First-principles data

| Compound | Symmetry | Case | Functional | Computed maximum gap around the Fermi energy [eV] | Computed E_gap (HOMO-LUMO) [eV] |
|---|---|---|---|---|---|
| trigonal SrMg2Sb2 | P-3m1, trigonal | Al_Mg, sublattice concentration 1/12 | PBEsol | 0.702 | 0.000 |